Simulation summary

With DFT (LDA), we obtain for the (10-10) surface of wurtzite ZnO [P63mc] (14.2 Å film) (remark: doubtful: it includes the strain energy of another functional's geometry) a surface energy σ of 1.05 J/m².
Calculations on the (0001) surface of InCu3O2 [R-3m] (13.1 Å film) with DFT (PBEsol) yield a surface energy σ of 0.10 J/m².
With r2SCAN+rVV10, we obtain for the (111) surface of L12 Pt3Zn [Pm-3m] (4.5 Å film) (remark: doubtful: it includes the strain energy of another functional's geometry) a surface energy σ of 1.96 J/m².
Calculations on the (0001) surface plane of Y₂O₃ [R-3c] (5.0 Å film) with WC (remark: doubtful: it includes the strain energy of another functional's geometry) yield a surface energy σ of 1.48 J/m². Measurements on Y2O3 (cubic, Ia-3) find a mean surface energy of 1.66 J/m² (surface enthalpy).